Calculated properties

H-occupied O vacancy in amorphous In-Zn oxide with In:Zn = 1:5, sample size 17 (sites that can act as electron traps), Fermi level at EC / r²SCAN (remark: a learned potential made the glass; not checked against measurements) / percentage of sites whose stable charge state is +1 100 %
Si(111) with a monolayer of H (one on each outermost Si atom), etch step (*Si)SiH2Cl → *SiCl + SiH2(g) (SiH2 leaving), 1.15 nm² surface cell / r2SCAN+rVV10 (remark: the saddle covers only part of the step; the saddle may be that of another motion) / Si-Cl distance at the transition state (a bond that the reaction forms) 2.16 Å / silicon–chlorine separation in the transition state for the bond that breaks 2.41 angstrom / scissile Si–Si bond length in the transition-state geometry 3.73 angstrom
Ru(acac)3 on a hydroxylated α-Al₂O₃(0001) slab with 15.3 nm⁻² bridging OH, intact molecule, surface coverage 0.73 nm^-2 / HSE06-D3//r2SCAN+rVV10 (remark: not checked against measurements) / adsorption energy (negative if bound) -1.17 eV
L12 ScIr₃ (No. 221), crystal structure from r2SCAN / LAK / product of bulk resistivity and electron mean free path, ρ₀λ, for constant mean free path 6.34 ×10⁻¹⁶ Ω m²
hydrogen outdiffusion at the copper (110) surface, 1.8 H atoms/nm², from the most stable subsurface site within 2.15 Å of the surface to the most stable surface site / RPBE on rescaled rev-vdW-DF2 geometries / overall electronic energy barrier (w/o ZPVE) 0.35 eV
(101) surface of α-cristobalite SiO₂ with a single-silanol density of 4.9 nm⁻², etch step (*O)GeF3 + HF(g) → *OH + GeF4(g) (HF breaking the last Ge-O back bond; once the site has reacted with 2 HF; Ge in place of the reacting Si atom; the site also has a dative bond to *OH), 1.63 nm² surface cell / rev-vdW-DF2//r2SCAN+rVV10 (remark: not checked against measurements; the reference surface relaxed to a lower form) / reactant adsorption energy (negative if bound) -0.50 eV / reaction energy from separated reactants to separated products 0.15 eV / reaction energy ΔE at the most favourable site found (isolated reactants to isolated products) 0.11 eV
amorphous InGaZnO4, O atom (bonded to 1 In and 2 Ga; 3.43 Å from the defect) at an O vacancy (charge 0; the missing O was bonded to 1 In and 2 Zn; nearest metals Zn at 1.9 Å, In at 1.9 Å, Zn at 2.3 Å, Ga at 2.8 Å and Ga at 3.0 Å) / r²SCAN (remark: not checked against measurements; a learned potential made the glass; with the core hole its sign may differ) / O 1s binding energy shift without final-state effects, relative to the O average in the defect-free film 0.19 eV / initial-state O 1s core-level shift (CLS) from the same atom's binding energy in the pristine structure 0.01 eV
clean W(110) compared with amorphous SiO₂ with an OH density of 4.1 nm⁻², initial uptake of tetrakis(ethylmethylamido)hafnium after the inhibitor bis(dimethylamino)dimethylsilane (100 Pa; a full layer wherever it stays), gas-phase precursor at a pressure of 10 Pa / transition-state theory on optB88-vdW//r2SCAN+rVV10 (no better than guessing on published processes) (remark: r2SCAN+rVV10 missed its lab check on sticking probabilities; first steps on ideal surfaces, not a film's selectivity; one patch of a glass that a learned potential made; the slab has a lower form; this approach missed its lab check on selectivity; uptake on SiO2 is rough; uptake on W(110) may be too high) / orders of magnitude by which uptake on W(110) is faster than on SiO₂ at 150 °C -10.6 / orders of magnitude by which uptake on W(110) is faster than on SiO₂ at 250 °C -8.4 / orders of magnitude by which uptake on W(110) is faster than on SiO₂ at 350 °C -7.0
iron–lead neutral-atom pair in isolation, lowest potential curve found, separated-atom asymptote set to zero / scalar-relativistic LDA (remark: not checked against measurements; lacks spin-orbit coupling, which matters here) / interatomic potential energy U(r) at r = 1 Å 184.9 eV / interatomic potential energy U(r) at r = 1.1 Å 119.9 eV / interatomic potential energy U(r) at r = 1.2 Å 77.11 eV / interatomic potential energy U(r) at r = 1.3 Å 48.74 eV / interatomic potential energy U(r) at r = 1.4 Å 30.75 eV / interatomic potential energy U(r) at r = 1.5 Å 19.08 eV
CaNi2Si2 (I4/mmm) / RPBE + Boltzmann transport (remark: the same calculation in r2SCAN missed its lab check) / ρph along the a axis at 295 K 14.4 μΩ cm / electron-phonon resistivity at 295 K along [001] 12.6 μΩ cm / ρph,avg at 295 K (average over directions) 13.7 μΩ cm
4H-silicon carbide, defect pair of vanadium at the Si position and an interstitial H atom, 4H polytype, charge +1, C1 but nearly Cs symmetry, local vibrational mode: the 2nd highest of 2 / PBEsol at r2SCAN's lattice (remark: may lie within the host's longitudinal optical band) / ν_harm 1024 cm-1
Cr diffusion in the Σ9 symmetric tilt grain boundary of fcc Au with (221) boundary plane and [11̄0] tilt axis / RPBE (remark: the same calculation in r2SCAN missed its lab check; may depend on the cell's width) / Cr interstitial(cy) migration barrier along [11̄0] 0.55 eV / Cr interstitial(cy) migration barrier along [114̄] 0.55 eV